Calculated properties

- trigonal AlF6LiYb [P-31c, trigonal]: r²SCAN + spin-orbit coupling (remark: The undoped crystal's own electrons and holes change the coefficient by 10 μV/K or more up to 10²¹ per cm³ at 300 K, up to 10²¹ at 600 K and up to 10²¹ at 900 K, and the second set's often at heavier doping and lower temperature too. Those values, of which some even have their sign reversed, hang on the overlap, and on giving electrons and holes the same relaxation time. r2SCAN can close a real gap. HSE06 gives these bands a gap of 2.28 eV; The holes are so heavy that they may hop rather than move in bands, which the calculation assumes) intrinsic a-axis conductivity per unit relaxation time (σ_a/τ) at T = 300 K 18 ×10¹⁸ per Ω m s, intrinsic a-axis conductivity per unit relaxation time (σ_a/τ) at T = 600 K 28 ×10¹⁸ per Ω m s, intrinsic a-axis conductivity per unit relaxation time (σ_a/τ) at T = 900 K 37 ×10¹⁸ per Ω m s, undoped electrical conductivity over relaxation time along the c axis at 300 K 18 ×10¹⁸ per Ω m s, undoped electrical conductivity over relaxation time along the c axis at 600 K 28 ×10¹⁸ per Ω m s, undoped electrical conductivity over relaxation time along the c axis at 900 K 40 ×10¹⁸ per Ω m s